r2SCAN+rVV10 predicts that a single Ru adatom on the Ru(0001) surface (remark: functionals disagree on its spin) has a distance to the nearest Ru atom (at its lowest site) of 2.38 Å, a height above the clean surface's outermost atom (at its lowest site) of 1.74 Å, a Bader charge (at its lowest site) of -0.03 e, a magnitude of its Hirshfeld spin moment (at its lowest site) of 1.16 μB and an energy in the hcp hollow less that in the fcc hollow of -0.401 eV.